Compound & Space group & Case & Method & Remark & Result \\
\hline
HgCdTe$_2$ & P$\bar{4}$m2 & - & MACE-MPA-0 (machine-learned potential) & - & volume 36.9 Å³/atom \\
Pd$_5$Ca & P6/mmm & silver incorporated on the palladium sublattice (Ag$_{Pd}$) (8-fold site), 1 out of 30 & MACE-MPA-0 (machine-learned potential) & - & substitution energy 0.05 eV \\
Zr3CN & R-3 & Sc substituting for Zr, 1 in 18 & PET-OMat-S (machine-learned potential) & - & substitution energy 0.33 eV \\
GeSi$_{11}$ & Pmm2 & neutral hydrogen interstitial (H$_{i}$), supercell size: 24 atoms, chemical potential limit: Si-rich & MACE-MPA-0 (machine-learned potential) & - & defect formation energy 1.04 eV \\
Al$_2$Sc$_2$InYN$_6$ & C2 & - & r²SCAN & - & computed band gap 1.94 eV \\
Cu$_5$Ni$_2$ & C2/m & - & EAM (force field) & - & bulk modulus 148 GPa \\
MoWS$_2$O$_2$ & Cmmm & - & r²SCAN & doubtful: the cell and its end members may not have kept one structure & energy of mixing from WMoO4 and WMoS4 in the Cmmm structure 139.9 meV/atom \\
Sn$_2$Pb$_3$CdS$_6$ & Pm & - & PET-MAD-S 1.6 (machine-learned potential) & - & elastic Debye temperature 203.3 K \\
InGaTeSe & - & sheet & r²SCAN & - & energy of formation -0.52 eV/atom \\
NiPtFe$_2$ & Pmmm & - & LDA & - & density of states within about 0.2 eV of the Fermi level 0.759 states/eV per atom; mean Fermi velocity 3.375 10⁵ m/s; spin polarisation near the Fermi level -25.62 %; largest spin moment on one atom 2.573 μB \\
InAlBAs3 (11-20) & P3m1 & 5.9 Å thick film & PBE & - & mean distance to the nearest neighbour 2.280 Å; distance between the film's outermost nuclei 4.987 Å; shortest distance between two atoms 1.794 Å \\
NaK$_3$H$_4$ & Pm$\bar{3}$m & - & PBEsol & - & volume 20.2 Å³/atom \\
Hf3Zr2C2N3 & Cm & neutral Hf vacancy (site 1 of 3), 30-atom cell, from the pure elements & PBE & - & defect formation energy 5.02 eV \\
Co2NiSi6 & P-3m1 & (11-20) surface, 3.8 Å film & LDA & - & density of states within about 0.2 eV of the Fermi level 0.486 states/eV per atom \\
Au$_2$Mn & I4/mmm & (001)-oriented surface, 17.4-Å-thick slab & optB86b-vdW & - & density of states within about 0.2 eV of the Fermi level 0.440 states/eV per atom; spin polarisation near the Fermi level -35.26 %; largest spin moment on one atom 3.874 μB \\
MoWSeTe$_3$ & Pm & 2D form, 3-layer & rev-vdW-DF2 & - & mean distance to the nearest neighbour 2.640 Å; height between the outermost atoms 17.67 Å; mean spacing of the layers 6.980 Å \\